Simulation summary

| formula | symmetry | system | functional | m_e* [m₀] |
|---|---|---|---|---|
| C2H7N3O2 | P-1 | ε_biax = -2.4% in the (010) plane | DFT (r2SCAN) | 3.40 |
| dimorphite (tetraarsenic trisulfide) | - | ε_biax = -0.5% in the (001) plane | SCAN | 1.08 |